Computed values

## Zn2SO4 (space group P2/c)
MACE-MPA-0+D3(BJ) (machine-learned potential) results
min. optical phonon freq. at Γ (imag. as negative): 16.50 cm-1

## La2ZnPtO6 (space group C2/m)
MACE-MPA-0 (machine-learned potential) results
min. optical phonon freq. at Γ (imag. as negative): 84.93 cm-1

## PSnF7 (space group P-1)
rVV10 results
min. optical phonon freq. at Γ (imag. as negative): -38.21 cm-1

## Mo4S3 (space group R-3m)
rev-vdW-DF2 results
min. optical phonon freq. at Γ (imag. as negative): -55.15 cm-1